Computed values

Formula  Symmetry  Theory  Mean interband ε2 from 800 to 2500 nm
orthorhombic Y$_3$RhIr$_2$Al$_2$Sn  Amm2, #38  r2SCAN  40
hexagonal Mg$_3$PdAl$_3$Si$_2$  P-62m, #189  r2SCAN  20
LiPdAl2  Fm-3m  r2SCAN  6.8
tetragonal BaCu$_8$P$_4$  I4/m, #87  r2SCAN  12
tetragonal YAu$_4$  I4/m, #87  r2SCAN  29
Ti4Ag3  I4/mmm  r2SCAN  33
monoclinic Sc$_6$PdP$_2$S$_3$  C2/m, #12  r2SCAN  26
tetragonal MgAu$_{14}$Ga  P4/mmm, #123  r2SCAN  27
tetragonal La$_2$ScIr$_4$Ga$_3$  P-4m2, #115  r2SCAN  25
hexagonal CoNi$_5$  P-6m2, #187  r2SCAN  37
monoclinic TaPd$_2$Pt$_4$  C2/m, #12  r2SCAN  63
tetragonal HfNbMn  I4mm, #107  r2SCAN  28
BiAlSe2  C2/c  r2SCAN+rVV10  0.93
hexagonal MgIrGa  P-6m2, #187  r2SCAN  6.6
monoclinic Pd$_7$ZnBi$_2$As$_2$  C2/m, #12  r2SCAN  52
tetragonal WFeCo$_2$  P4/mmm, #123  r2SCAN  38